Computed values

crystal  symmetry  system  theory  result
WC-type ruthenium monoboride  -  under 1.5 GPa pressure  rSCAN  DOS near EF (about ±0.2 eV) 0.267 states/eV per atom; mean magnitude of the group velocity on the Fermi surface 6.903 10⁵ m/s
CoPt3Ni2Si3  Imm2  +1.5% uniaxial strain along [001], other dimensions held  r2SCAN+SOC  DOS near EF (about ±0.2 eV) 0.651 states/eV per atom
MgLaPt  C2/m  under 2 GPa pressure  HSE06 hybrid DFT  DOS near EF (about ±0.2 eV) 0.465 states/eV per atom
NiAgF4  Cmmm  -  vdW-DF-C09  DOS near EF (about ±0.2 eV) 0.517 states/eV per atom; spin polarisation near the Fermi level 13.79 %; highest spin magnetic moment among all atomic sites 1.110 μB